At the rev-vdW-DF2 level, AlH₂F* → AlHF* + H* on the Al-terminated Ni₂Al₃(101̄1) surface shows a length of the breaking Al-H bond in the transition state of 3.22 Å, a magnitude of the imaginary frequency at the transition state in the rigid-slab approximation of 60 cm^-1, a Bader charge on the adsorbate in the transition state (net) of -1.43 e and a ZPE correction to the forward barrier of -0.04 eV.